Computed values

orthorhombic AsBiCsPdRb (space group Amm2) by RPBE (remark: doubtful: it includes the strain energy of another functional's geometry) -> alloy formation enthalpy from the Amm2 parent compounds Cs2PdBiAs and Rb2PdBiAs -0.126 meV per atom
orthorhombic As2Bi2Cs3Pd2Rb (space group Amm2) by LDA (remark: doubtful: the cell and its end members may not have kept one structure) -> alloy formation enthalpy from the Amm2 parent compounds Cs2PdBiAs and Rb2PdBiAs 3.869 meV per atom